Computed values

With HSE06 hybrid DFT, we obtain for nitrogen replacing oxygen paired with an oxygen vacancy in monoclinic hafnium(IV) oxide (space group P21/c) (remark: the host may rearrange around N_O–v_O(+5); the host may rearrange around N_O(+3)) a pairing energy (positive = bound) for (N_O–V_O)^{+5} formed from N_O^{+3} + V_O^{+2} of -0.60 eV.
Calculations on germanium replacing gallium paired with magnesium replacing gallium in β-gallium sesquioxide (space group C2/m) with PBE0 yield a pairing energy (positive = bound) for (Ge_Ga–Mg_Ga)^{+1} formed from Ge_Ga^{+1} + Mg_Ga^{0} of 0.16 eV and a pairing energy (positive = bound) for (Ge_Ga–Mg_Ga)^{0} formed from Ge_Ga^{+1} + Mg_Ga^{-1} of 0.48 eV.